{"compound": "clean TiN(100) surface", "system": "H2 adsorbed on a full inhibitor layer of N,N-dimethylaniline (bound by PhNMe2 → C8H10N* + ½ H2; 2.2 per nm²), 1.78 nm² supercell", "method": "optB88-vdW//r²SCAN+rVV10", "remark": "r2SCAN+rVV10 missed its lab check on layers' densities and losses", "molecular adsorption energy (negative if bound) [eV]": -0.10}
{"compound": "amorphous HfO2 surface with an OH density of 6.7 nm⁻²", "system": "H2O adsorbed on a full inhibitor layer of octylphosphonic acid (bound by OctPO3H2 + OH* → PC8H17O3* + H* + H2O; 5.0 per nm²), 1.19 nm² supercell", "method": "rev-vdW-DF2//r²SCAN+rVV10", "remark": "r2SCAN+rVV10 missed its lab check on layers' densities and losses; one patch of a glass that a learned potential made", "molecular adsorption energy (negative if bound) [eV]": -0.20}